First-principles data

PBE+D3(BJ) gives a two-dimensional structure of GaInSeTe (180°-twisted bilayer with Te in the hollow position) (remark: doubtful) an electron affinity of 4.6 eV.

PBE+U predicts that tetragonal NbO₈TaV₂ in P4̄m2, tetragonal (1/1 superlattice) has a net magnetic moment μ of 0.3 Bohr magnetons per atom.